Simulation summary

* ZnO, C_O center, charge 0, spin 1, about C1 symmetry, nucleus: Zn with 3 O at 1.96 to 2.01 Å and 1 C at 2.01 Å, 2.01 Å from the atom with the most spin: PBEsol on HSE06 geometries (remark: the isotropic part lacks core polarization) ⁶⁷Zn isotropic hyperfine interaction A_iso 23.9 MHz, ⁶⁷Zn dipolar hyperfine coupling T (A∥ = a_iso + 2T) 5.32 MHz
* ZnGaInO4 (space group P2/m, #10), nearest-neighbor Al_Ga–V_Zn pair, Ga and Zn ordered in rows, charge -1, spin 1/2, about C1 symmetry, nucleus: Zn with 4 O at 1.97 to 1.99 Å, 1.99 Å from the atom with the most spin: HSE06 hybrid DFT (remark: this charge is never the stable one; the isotropic part lacks core polarization) ⁶⁷Zn isotropic hyperfine interaction A_iso -15.9 MHz, ⁶⁷Zn dipolar hyperfine coupling T (A∥ = a_iso + 2T) -1.17 MHz